rev-vdW-DF2 predicts that an ordered monolayer of the phosphonic acid C11H26NO3P (R-PO(OH)2 → RPO3H* + H*, R = 11-aminoundecyl, H* on a surface anion) on bare monoclinic HfO2(001) (2.53 molecules per nm², 2 per cell) (remark: this kind of calculation missed its lab check; such tilts were far too large; protons moved, so the layer isn't quite the equation's product; includes a rearrangement of the surface) has a mean θ_tilt (tail axis to surface normal) of 62 °.
r2SCAN with HSE06 band edges predicts that Y incorporated on the Al sublattice in cubic Al3As4In (space group P-43m, no. 215) (ordered alloy, chemical potentials referenced to the elemental phases) (remark: not checked against measurements) has a formation energy ΔE_f with the Fermi level at the center of the bandgap of -0.51 eV and a thermodynamically stable charge state at E_F = E_VBM + E_g/2 of 0.00 e.